Relaxed structures from a DFT study of Pt on Ag's site at the 1/2⟨110⟩ edge dislocation in Ag (Fm-3m)

They can include metastable forms and reference structures, such as a clean host or a free molecule. Learned potentials proposed many of the starting structures, and made any amorphous part.

The defect in the dipole's cell (Ag743Pt), relaxed in PBEsol with the first 504 atoms held:
744
Lattice="44.7243 0 0 0.0742 28.0606 2.4825 0 0 9.93" pbc="T T T"
Ag 2.851 1.278 0.74
Ag 17.828 1.309 0.727
Ag 5.831 1.37 0.713
Ag 8.823 1.406 0.7
Ag 11.834 1.407 0.698
Ag 14.84 1.382 0.706
Ag 21.371 8.113 0.733
Ag 35.686 0.871 0.828
Ag 38.652 0.923 0.821
Ag 41.619 1.02 0.801
Ag 44.594 1.149 0.772
Ag 20.813 1.187 0.76
Ag 2.205 8.219 0.763
Ag 18.615 8.267 0.823
Ag 4.942 8.344 0.886
Ag 15.89 8.344 0.969
Ag 7.666 8.354 1.034
Ag 10.408 8.318 1.119
Ag 13.159 8.323 1.093
Ag 7.291 3.689 1.427
Ag 10.323 3.689 1.405
Ag 13.361 3.683 1.412
Ag 16.388 3.652 1.448
Ag 22.384 3.413 1.539
Ag 1.283 3.509 1.516
Ag 19.396 3.549 1.497
Ag 4.277 3.631 1.471
Ag 34.165 10.188 1.512
Ag 36.99 10.206 1.524
Ag 39.812 10.262 1.542
Ag 28.304 3.215 1.581
Ag 31.247 3.175 1.585
Ag 34.188 3.17 1.587
Ag 37.128 3.201 1.586
Ag 25.353 3.294 1.567
Ag 40.073 3.27 1.574
Ag 43.03 3.377 1.551
Ag 42.62 10.367 1.566
Ag 0.684 10.513 1.605
Ag 20.121 10.562 1.635
Ag 39.712 17.345 1.584
Ag 3.462 10.659 1.667
Ag 6.243 10.733 1.748
Ag 17.342 10.686 1.708
Ag 42.49 17.479 1.653
Ag 0.55 17.631 1.697
Ag 3.353 17.748 1.724
Ag 6.171 17.817 1.743
Ag 14.646 17.824 1.748
Ag 9.02 10.729 1.817
Ag 11.79 10.718 1.832
Ag 14.562 10.723 1.789
Ag 8.997 17.844 1.758
Ag 11.822 17.844 1.761
Ag 8.808 5.973 2.09
Ag 11.844 5.965 2.076
Ag 14.892 5.957 2.115
Ag 17.975 5.896 2.209
Ag 5.738 5.956 2.161
Ag 41.464 5.625 2.344
Ag 23.972 5.651 2.331
Ag 44.409 5.737 2.311
Ag 21.005 5.773 2.288
Ag 2.676 5.865 2.253
Ag 29.819 5.511 2.363
Ag 32.726 5.492 2.366
Ag 35.631 5.503 2.367
Ag 38.542 5.545 2.361
Ag 26.904 5.562 2.354
Ag 38.371 12.588 2.378
Ag 41.173 12.672 2.41
Ag 43.964 12.809 2.443
Ag 7.437 27.154 2.445
Ag 10.408 27.176 2.444
Ag 13.383 27.163 2.445
Ag 2.026 12.96 2.481
Ag 4.818 13.067 2.527
Ag 40.976 19.775 2.482
Ag 40.269 26.726 2.541
Ag 43.249 26.849 2.509
Ag 1.503 26.981 2.479
Ag 4.472 27.089 2.455
Ag 16.354 27.112 2.452
Ag 7.614 13.105 2.576
Ag 10.404 13.104 2.605
Ag 13.193 13.098 2.594
Ag 15.985 13.076 2.55
Ag 43.745 19.926 2.555
Ag 1.839 20.052 2.575
Ag 4.688 20.14 2.578
Ag 7.549 20.188 2.581
Ag 10.413 20.203 2.584
Ag 13.275 20.193 2.583
Ag 37.287 26.649 2.564
Ag 1.36 1.215 3.238
Ag 4.34 1.331 3.207
Ag 19.32 1.252 3.226
Ag 7.325 1.394 3.187
Ag 10.328 1.41 3.181
Ag 13.339 1.399 3.183
Ag 16.335 1.353 3.197
Ag 31.307 7.837 3.17
Ag 34.17 7.833 3.171
Ag 25.595 7.933 3.179
Ag 28.447 7.867 3.174
Ag 37.033 7.854 3.174
Ag 39.893 7.911 3.177
Ag 22.768 8.042 3.195
Ag 42.737 8.008 3.181
Ag 0.821 8.142 3.21
Ag 39.749 14.986 3.238
Ag 34.2 0.86 3.31
Ag 37.169 0.891 3.308
Ag 40.134 0.966 3.295
Ag 43.105 1.082 3.269
Ag 19.987 8.192 3.252
Ag 3.578 8.291 3.299
Ag 42.539 15.107 3.282
Ag 0.601 15.26 3.319
Ag 17.251 8.322 3.375
Ag 6.304 8.363 3.445
Ag 3.395 15.386 3.351
Ag 6.198 15.457 3.383
Ag 9.004 15.478 3.409
Ag 11.808 15.476 3.415
Ag 14.612 15.46 3.395
Ag 0.195 22.325 3.434
Ag 3.134 22.431 3.405
Ag 6.052 22.502 3.391
Ag 8.961 22.537 3.387
Ag 11.866 22.54 3.388
Ag 14.774 22.515 3.392
Ag 14.527 8.338 3.522
Ag 41.941 22.197 3.485
Ag 9.034 8.334 3.572
Ag 11.785 8.315 3.603
Ag 38.895 22.092 3.571
Ag 5.781 3.67 3.93
Ag 8.806 3.692 3.894
Ag 11.843 3.686 3.887
Ag 14.876 3.675 3.91
Ag 23.871 3.349 4.037
Ag 41.549 3.32 4.047
Ag 44.516 3.442 4.017
Ag 20.892 3.481 4.002
Ag 2.778 3.575 3.977
Ag 17.894 3.609 3.955
Ag 35.578 10.193 3.999
Ag 38.402 10.228 4.015
Ag 41.218 10.309 4.035
Ag 26.83 3.249 4.058
Ag 29.776 3.19 4.066
Ag 32.718 3.168 4.068
Ag 35.658 3.181 4.069
Ag 38.599 3.23 4.064
Ag 44.016 10.436 4.065
Ag 2.073 10.59 4.115
Ag 41.101 17.405 4.104
Ag 18.733 10.634 4.151
Ag 4.852 10.708 4.189
Ag 15.952 10.715 4.233
Ag 43.88 17.557 4.16
Ag 1.949 17.695 4.195
Ag 4.76 17.789 4.216
Ag 7.584 17.835 4.234
Ag 10.41 17.846 4.244
Ag 13.234 17.837 4.239
Ag 43.327 24.556 4.23
Ag 1.575 24.684 4.197
Ag 4.529 24.784 4.176
Ag 7.472 24.844 4.168
Ag 16.298 24.805 4.175
Ag 10.412 24.866 4.168
Ag 13.353 24.854 4.169
Ag 7.633 10.738 4.27
Ag 10.406 10.721 4.314
Ag 13.175 10.72 4.3
Ag 40.337 24.427 4.273
Ag 16.433 5.937 4.64
Ag 7.278 5.972 4.6
Ag 10.327 5.968 4.559
Ag 13.363 5.963 4.571
Ag 19.499 5.839 4.736
Ag 4.199 5.92 4.693
Ag 28.363 5.532 4.842
Ag 31.273 5.498 4.847
Ag 34.178 5.494 4.849
Ag 37.086 5.52 4.848
Ag 25.441 5.602 4.827
Ag 40.001 5.581 4.837
Ag 22.495 5.708 4.795
Ag 42.932 5.678 4.812
Ag 1.173 5.801 4.769
Ag 36.968 12.568 4.845
Ag 39.773 12.623 4.877
Ag 42.57 12.736 4.909
Ag 0.633 12.886 4.944
Ag 39.609 19.711 4.902
Ag 2.988 27.04 4.948
Ag 5.954 27.127 4.931
Ag 14.869 27.143 4.93
Ag 17.839 27.069 4.942
Ag 8.922 27.17 4.926
Ag 11.896 27.174 4.927
Ag 3.421 13.022 4.986
Ag 17.383 13.045 5.007
Ag 6.216 13.094 5.035
Ag 42.354 19.851 5.01
Ag 38.779 26.68 5.037
Ag 41.759 26.784 5.008
Ag 44.739 26.916 4.976
Ag 9.01 13.107 5.078
Ag 11.798 13.101 5.087
Ag 14.588 13.092 5.058
Ag 0.425 19.994 5.052
Ag 3.261 20.101 5.06
Ag 6.118 20.168 5.062
Ag 8.981 20.199 5.065
Ag 11.844 20.201 5.067
Ag 14.705 20.178 5.064
Ag 44.594 1.149 5.736
Ag 20.813 1.187 5.725
Ag 2.851 1.278 5.705
Ag 17.828 1.309 5.692
Ag 5.831 1.37 5.678
Ag 8.823 1.406 5.665
Ag 11.834 1.407 5.663
Ag 14.84 1.382 5.671
Ag 29.877 7.848 5.654
Ag 32.739 7.832 5.652
Ag 35.602 7.84 5.655
Ag 27.019 7.895 5.659
Ag 38.464 7.878 5.658
Ag 24.177 7.982 5.667
Ag 41.318 7.954 5.66
Ag 21.371 8.113 5.698
Ag 44.147 8.07 5.673
Ag 2.206 8.219 5.728
Ag 38.352 14.95 5.695
Ag 41.145 15.039 5.744
Ag 35.686 0.87 5.793
Ag 38.651 0.923 5.786
Ag 41.619 1.02 5.766
Ag 18.615 8.267 5.788
Ag 43.932 15.184 5.784
Ag 1.997 15.329 5.818
Ag 4.796 15.429 5.849
Ag 4.942 8.344 5.851
Ag 15.89 8.344 5.934
Ag 16.013 15.44 5.86
Ag 7.601 15.472 5.88
Ag 10.407 15.479 5.898
Ag 13.21 15.471 5.89
Ag 43.437 22.262 5.939
Ag 1.668 22.382 5.9
Ag 4.594 22.471 5.879
Ag 7.507 22.523 5.871
Ag 10.414 22.542 5.87
Ag 13.32 22.531 5.872
Ag 7.666 8.354 5.999
Ag 40.428 22.137 6.005
Ag 10.408 8.318 6.084
Ag 13.159 8.323 6.058
Ag 4.277 3.631 6.436
Ag 7.291 3.689 6.392
Ag 10.324 3.689 6.37
Ag 13.361 3.683 6.378
Ag 16.388 3.652 6.413
Ag 28.304 3.215 6.546
Ag 25.353 3.294 6.532
Ag 40.073 3.27 6.54
Ag 22.384 3.413 6.504
Ag 43.03 3.377 6.516
Ag 1.283 3.509 6.481
Ag 19.396 3.549 6.462
Ag 34.165 10.188 6.477
Ag 36.99 10.206 6.489
Ag 39.812 10.262 6.507
Ag 42.62 10.367 6.531
Ag 39.712 17.345 6.549
Ag 31.247 3.175 6.55
Ag 34.188 3.17 6.552
Ag 37.128 3.201 6.55
Ag 0.684 10.512 6.57
Ag 20.121 10.562 6.6
Ag 3.462 10.659 6.632
Ag 42.49 17.479 6.618
Ag 8.942 24.859 6.65
Ag 6.243 10.733 6.713
Ag 17.343 10.687 6.673
Ag 0.55 17.631 6.662
Ag 3.353 17.748 6.689
Ag 6.171 17.817 6.708
Ag 8.997 17.844 6.723
Ag 11.822 17.844 6.725
Ag 14.646 17.824 6.713
Ag 41.834 24.489 6.733
Ag 0.092 24.622 6.695
Ag 3.054 24.738 6.667
Ag 6.001 24.819 6.653
Ag 14.825 24.834 6.654
Ag 11.883 24.864 6.651
Ag 9.02 10.73 6.781
Ag 11.79 10.718 6.797
Ag 14.563 10.723 6.754
Ag 38.835 24.379 6.779
Ag 11.843 5.965 7.041
Ag 5.738 5.956 7.126
Ag 8.807 5.973 7.055
Ag 14.893 5.957 7.08
Ag 2.676 5.865 7.218
Ag 17.974 5.896 7.174
Ag 29.819 5.511 7.328
Ag 32.726 5.492 7.331
Ag 35.631 5.503 7.332
Ag 38.542 5.546 7.326
Ag 26.904 5.562 7.319
Ag 41.464 5.625 7.309
Ag 23.972 5.651 7.296
Ag 44.409 5.737 7.276
Ag 21.005 5.773 7.252
Ag 38.371 12.589 7.343
Ag 41.173 12.673 7.375
Ag 43.964 12.809 7.408
Ag 2.026 12.96 7.446
Ag 40.976 19.775 7.447
Ag 1.503 26.981 7.444
Ag 4.472 27.089 7.42
Ag 16.354 27.112 7.416
Ag 7.437 27.154 7.41
Ag 10.408 27.176 7.409
Ag 13.383 27.163 7.411
Ag 4.818 13.067 7.492
Ag 7.614 13.105 7.541
Ag 15.985 13.076 7.515
Ag 43.745 19.926 7.52
Ag 1.839 20.052 7.54
Ag 4.688 20.14 7.543
Ag 7.549 20.188 7.546
Ag 10.413 20.203 7.549
Ag 13.275 20.193 7.548
Ag 37.287 26.649 7.529
Ag 40.269 26.726 7.506
Ag 43.249 26.849 7.474
Ag 10.404 13.104 7.57
Ag 13.192 13.098 7.559
Ag 10.327 1.41 8.146
Ag 13.339 1.398 8.148
Ag 31.307 7.837 8.135
Ag 34.17 7.833 8.136
Ag 25.595 7.933 8.144
Ag 28.447 7.867 8.139
Ag 37.033 7.854 8.139
Ag 39.893 7.911 8.141
Ag 42.737 8.008 8.146
Ag 43.105 1.082 8.234
Ag 1.36 1.215 8.203
Ag 4.34 1.331 8.172
Ag 19.32 1.252 8.191
Ag 7.325 1.394 8.152
Ag 16.335 1.353 8.162
Ag 22.768 8.043 8.16
Ag 0.821 8.142 8.175
Ag 19.987 8.192 8.217
Ag 39.749 14.986 8.203
Ag 42.539 15.107 8.247
Ag 34.2 0.86 8.275
Ag 37.169 0.891 8.273
Ag 40.134 0.966 8.26
Ag 3.578 8.291 8.264
Ag 17.251 8.322 8.34
Ag 0.601 15.26 8.284
Ag 3.395 15.386 8.316
Ag 6.198 15.457 8.348
Ag 6.304 8.363 8.41
Ag 9.004 15.478 8.374
Ag 11.808 15.476 8.38
Ag 14.612 15.46 8.36
Ag 41.941 22.198 8.45
Ag 0.196 22.325 8.399
Ag 3.134 22.43 8.37
Ag 6.052 22.502 8.356
Ag 8.961 22.537 8.352
Ag 11.866 22.54 8.353
Ag 14.774 22.515 8.357
Ag 9.034 8.333 8.537
Ag 14.527 8.338 8.487
Ag 38.895 22.092 8.536
Ag 11.785 8.315 8.568
Ag 2.778 3.575 8.942
Ag 17.894 3.609 8.92
Ag 5.782 3.67 8.895
Ag 8.805 3.692 8.86
Ag 11.843 3.686 8.852
Ag 14.877 3.675 8.874
Ag 26.83 3.249 9.023
Ag 29.776 3.19 9.031
Ag 32.718 3.168 9.033
Ag 35.658 3.181 9.034
Ag 38.599 3.23 9.029
Ag 23.871 3.349 9.002
Ag 41.55 3.319 9.012
Ag 44.516 3.442 8.982
Ag 20.893 3.481 8.967
Ag 35.578 10.193 8.964
Ag 38.402 10.228 8.98
Ag 41.218 10.309 9
Ag 44.016 10.436 9.03
Ag 2.073 10.59 9.08
Ag 18.732 10.634 9.116
Ag 41.101 17.405 9.068
Ag 43.88 17.557 9.124
Ag 4.529 24.783 9.141
Ag 7.472 24.844 9.133
Ag 16.298 24.805 9.14
Ag 10.413 24.866 9.133
Ag 13.353 24.854 9.134
Ag 4.852 10.708 9.154
Ag 7.633 10.737 9.235
Ag 15.952 10.715 9.198
Ag 1.949 17.695 9.159
Ag 4.761 17.789 9.18
Ag 7.584 17.835 9.198
Ag 10.41 17.847 9.208
Ag 13.234 17.837 9.203
Ag 40.337 24.427 9.238
Ag 43.327 24.556 9.195
Ag 1.575 24.684 9.162
Ag 10.405 10.721 9.279
Ag 13.175 10.721 9.265
Ag 10.328 5.968 9.524
Ag 13.363 5.963 9.535
Ag 16.434 5.937 9.606
Ag 7.278 5.973 9.566
Ag 1.173 5.801 9.734
Ag 19.5 5.839 9.701
Ag 4.199 5.92 9.658
Ag 28.363 5.532 9.807
Ag 31.273 5.498 9.812
Ag 34.178 5.494 9.814
Ag 37.086 5.52 9.813
Ag 25.441 5.602 9.792
Ag 40.001 5.581 9.802
Ag 22.495 5.708 9.76
Ag 42.932 5.678 9.777
Ag 36.968 12.568 9.81
Ag 39.773 12.623 9.842
Ag 42.57 12.736 9.874
Ag 0.633 12.886 9.909
Ag 39.609 19.711 9.866
Ag 44.739 26.916 9.94
Ag 2.988 27.04 9.912
Ag 5.954 27.127 9.895
Ag 14.869 27.143 9.894
Ag 17.839 27.069 9.906
Ag 8.921 27.17 9.89
Ag 11.896 27.174 9.892
Ag 3.421 13.022 9.951
Ag 17.383 13.045 9.972
Ag 6.216 13.094 10
Ag 9.01 13.106 10.043
Ag 14.588 13.092 10.023
Ag 42.354 19.851 9.974
Ag 0.425 19.994 10.016
Ag 3.261 20.101 10.024
Ag 6.118 20.168 10.026
Ag 8.981 20.199 10.029
Ag 11.844 20.201 10.031
Ag 14.705 20.178 10.028
Ag 38.779 26.68 10.001
Ag 41.759 26.784 9.972
Ag 11.798 13.101 10.052
Ag 29.877 7.848 10.619
Ag 32.739 7.832 10.617
Ag 35.602 7.84 10.62
Ag 27.019 7.895 10.624
Ag 38.464 7.878 10.623
Ag 24.177 7.982 10.632
Ag 41.318 7.954 10.625
Ag 44.147 8.07 10.638
Ag 38.352 14.95 10.66
Ag 41.145 15.039 10.708
Ag 43.932 15.184 10.748
Ag 1.997 15.329 10.782
Ag 4.796 15.429 10.813
Ag 16.014 15.439 10.824
Ag 7.601 15.472 10.844
Ag 4.595 22.471 10.843
Ag 7.507 22.523 10.835
Ag 10.414 22.542 10.834
Ag 13.32 22.531 10.836
Ag 10.406 15.479 10.862
Ag 13.21 15.471 10.854
Ag 43.437 22.262 10.903
Ag 1.668 22.382 10.864
Ag 40.428 22.137 10.969
Ag 3.054 24.739 11.631
Ag 6.002 24.819 11.617
Ag 14.825 24.834 11.618
Ag 8.943 24.859 11.614
Ag 11.883 24.864 11.615
Ag 38.835 24.379 11.743
Ag 41.834 24.489 11.697
Ag 0.092 24.622 11.659
Ag 26.769 0.943 0.816
Ag 29.737 0.879 0.826
Ag 32.712 0.857 0.827
Ag 23.795 1.051 0.792
Ag 28.517 10.222 1.528
Ag 31.34 10.193 1.513
Ag 25.702 10.29 1.552
Ag 22.903 10.408 1.585
Ag 25.839 17.386 1.587
Ag 23.058 17.519 1.653
Ag 20.272 17.666 1.697
Ag 17.466 17.769 1.726
Ag 32.767 19.719 2.15
Ag 30.021 19.703 2.214
Ag 35.518 19.691 2.204
Ag 32.762 12.556 2.338
Ag 35.566 12.558 2.349
Ag 38.246 19.675 2.345
Ag 27.154 12.614 2.385
Ag 29.958 12.569 2.352
Ag 24.357 12.71 2.421
Pt 27.307 19.675 2.352
Ag 21.567 12.854 2.458
Ag 18.78 12.996 2.5
Ag 24.588 19.814 2.479
Ag 25.291 26.751 2.535
Ag 22.305 26.886 2.5
Ag 19.325 27.015 2.47
Ag 21.816 19.962 2.551
Ag 18.989 20.079 2.572
Ag 16.136 20.155 2.579
Ag 31.272 26.626 2.57
Ag 34.287 26.624 2.572
Ag 28.275 26.661 2.561
Ag 31.376 14.932 3.153
Ag 34.163 14.928 3.153
Ag 36.954 14.932 3.187
Ag 25.788 15.019 3.241
Ag 28.583 14.951 3.191
Ag 28.252 0.905 3.306
Ag 31.224 0.863 3.309
Ag 25.282 0.992 3.288
Ag 22.305 1.117 3.259
Ag 22.998 15.147 3.286
Ag 20.211 15.298 3.325
Ag 17.415 15.407 3.36
Ag 20.629 22.357 3.427
Ag 17.692 22.454 3.402
Ag 26.652 22.092 3.544
Ag 23.603 22.231 3.475
Ag 29.741 22.074 3.655
Ag 32.777 22.068 3.679
Ag 35.817 22.06 3.654
Ag 32.774 17.315 3.92
Ag 35.543 17.3 3.949
Ag 29.928 10.204 4.002
Ag 32.752 10.188 3.993
Ag 24.3 10.342 4.049
Ag 27.108 10.25 4.022
Ag 27.226 17.343 4.017
Ag 30.008 17.304 3.955
Ag 38.322 17.309 4.025
Ag 21.511 10.483 4.09
Ag 24.441 17.437 4.105
Ag 21.664 17.595 4.16
Ag 18.87 17.723 4.195
Ag 16.057 17.802 4.22
Ag 22.224 24.591 4.221
Ag 19.252 24.715 4.191
Ag 31.257 24.348 4.345
Ag 34.298 24.343 4.346
Ag 25.226 24.445 4.263
Ag 28.222 24.36 4.313
Ag 37.328 24.351 4.318
Ag 31.397 19.714 4.649
Ag 34.149 19.711 4.645
Ag 28.665 19.693 4.743
Ag 31.36 12.56 4.825
Ag 34.163 12.555 4.824
Ag 36.885 19.673 4.751
Ag 28.556 12.585 4.85
Ag 25.754 12.653 4.886
Ag 22.961 12.777 4.921
Ag 25.954 19.736 4.889
Ag 20.174 12.93 4.961
Ag 23.205 19.886 5.008
Ag 20.404 20.026 5.047
Ag 26.782 26.7 5.032
Ag 23.801 26.813 4.998
Ag 20.815 26.952 4.967
Ag 17.564 20.122 5.059
Ag 29.77 26.639 5.051
Ag 32.781 26.624 5.055
Ag 35.79 26.631 5.052
Ag 32.769 14.931 5.631
Ag 35.558 14.927 5.649
Ag 29.98 14.937 5.651
Ag 27.185 14.981 5.693
Ag 24.392 15.074 5.748
Ag 26.768 0.943 5.782
Ag 29.738 0.88 5.791
Ag 32.712 0.857 5.792
Ag 23.795 1.052 5.757
Ag 21.606 15.224 5.789
Ag 18.814 15.36 5.825
Ag 22.111 22.296 5.929
Ag 19.157 22.41 5.895
Ag 16.232 22.488 5.878
Ag 25.124 22.163 5.991
Ag 28.196 22.083 6.097
Ag 37.353 22.067 6.101
Ag 31.258 22.069 6.158
Ag 34.293 22.064 6.156
Ag 31.389 17.314 6.412
Ag 34.157 17.309 6.411
Ag 28.517 10.221 6.494
Ag 31.34 10.193 6.478
Ag 25.702 10.289 6.518
Ag 28.614 17.315 6.462
Ag 36.931 17.297 6.466
Ag 25.833 17.377 6.545
Ag 22.903 10.408 6.55
Ag 23.056 17.517 6.618
Ag 20.27 17.665 6.663
Ag 17.465 17.768 6.691
Ag 23.72 24.52 6.721
Ag 20.735 24.656 6.686
Ag 17.773 24.765 6.663
Ag 32.779 24.346 6.832
Ag 35.815 24.342 6.818
Ag 26.72 24.401 6.775
Ag 29.739 24.35 6.818
Ag 32.772 19.719 7.114
Ag 30.022 19.7 7.172
Ag 35.52 19.691 7.17
Ag 27.154 12.614 7.348
Ag 29.958 12.569 7.318
Ag 32.761 12.556 7.304
Ag 35.566 12.558 7.315
Ag 27.306 19.697 7.317
Ag 38.247 19.675 7.31
Ag 24.356 12.709 7.386
Ag 21.568 12.854 7.423
Ag 24.585 19.809 7.449
Ag 19.326 27.015 7.435
Ag 18.78 12.996 7.465
Ag 21.808 19.961 7.516
Ag 18.986 20.079 7.537
Ag 16.136 20.155 7.544
Ag 31.274 26.627 7.537
Ag 34.288 26.625 7.537
Ag 28.275 26.662 7.529
Ag 25.289 26.753 7.499
Ag 22.306 26.884 7.464
Ag 31.374 14.934 8.119
Ag 34.162 14.928 8.118
Ag 22.304 1.119 8.224
Ag 28.582 14.949 8.154
Ag 36.954 14.933 8.153
Ag 25.788 15.015 8.205
Ag 28.253 0.904 8.27
Ag 31.224 0.864 8.274
Ag 25.283 0.992 8.254
Ag 22.999 15.148 8.253
Ag 20.212 15.298 8.29
Ag 17.415 15.407 8.325
Ag 23.604 22.232 8.436
Ag 20.629 22.357 8.391
Ag 17.692 22.454 8.367
Ag 26.642 22.117 8.523
Ag 29.726 22.065 8.623
Ag 32.776 22.068 8.645
Ag 35.818 22.06 8.619
Ag 30 17.31 8.915
Ag 32.771 17.316 8.886
Ag 35.542 17.3 8.914
Ag 29.928 10.204 8.967
Ag 32.752 10.189 8.958
Ag 24.3 10.343 9.015
Ag 27.108 10.251 8.987
Ag 27.222 17.328 8.984
Ag 38.321 17.309 8.99
Ag 21.511 10.485 9.055
Ag 24.447 17.442 9.069
Ag 21.667 17.596 9.125
Ag 18.87 17.723 9.16
Ag 16.057 17.801 9.185
Ag 25.214 24.458 9.23
Ag 22.223 24.591 9.185
Ag 19.251 24.715 9.155
Ag 31.257 24.344 9.31
Ag 34.298 24.343 9.312
Ag 28.226 24.357 9.286
Ag 37.328 24.351 9.283
Ag 31.394 19.715 9.611
Ag 34.147 19.71 9.611
Ag 28.658 19.677 9.739
Ag 36.885 19.674 9.716
Ag 28.556 12.585 9.815
Ag 31.359 12.563 9.791
Ag 34.163 12.555 9.788
Ag 25.754 12.654 9.851
Ag 22.963 12.781 9.888
Ag 20.175 12.93 9.925
Ag 25.948 19.745 9.884
Ag 20.814 26.952 9.931
Ag 23.201 19.89 9.971
Ag 20.402 20.026 10.013
Ag 17.564 20.122 10.024
Ag 29.772 26.639 10.015
Ag 32.781 26.623 10.02
Ag 35.79 26.631 10.017
Ag 26.782 26.7 9.997
Ag 23.796 26.818 9.965
Ag 29.976 14.945 10.618
Ag 32.767 14.933 10.595
Ag 35.557 14.927 10.614
Ag 27.185 14.976 10.663
Ag 24.397 15.084 10.715
Ag 21.607 15.225 10.754
Ag 18.815 15.36 10.79
Ag 16.231 22.489 10.843
Ag 22.108 22.298 10.895
Ag 19.157 22.41 10.859
Ag 25.105 22.174 10.955
Ag 28.171 22.057 11.07
Ag 31.257 22.067 11.119
Ag 34.294 22.064 11.12
Ag 37.353 22.067 11.066
Ag 28.61 17.32 11.436
Ag 31.385 17.317 11.378
Ag 34.156 17.31 11.374
Ag 36.931 17.297 11.431
Ag 17.773 24.765 11.628
Ag 26.719 24.396 11.737
Ag 23.715 24.524 11.691
Ag 20.734 24.658 11.651
Ag 29.734 24.342 11.778
Ag 32.776 24.344 11.796
Ag 35.815 24.342 11.784
